Calculated properties

We ran CCSD(T)//ωB97X-D3(BJ) on the gas-phase dissociation BCl3(NMe3) → BCl2(NMe3) + Cl (remark: not checked against measurements) and found that its BDE at 0 K is 4.95 eV.
We ran PBE0-D3(BJ)//ωB97X-D3(BJ) on the gas-phase dissociation Cr(CO)5(NCMe) → Cr(CO)4(NCMe) + CO (NCMe: acetonitrile) (remark: not checked against measurements) and found that its BDE at 0 K is 1.67 eV.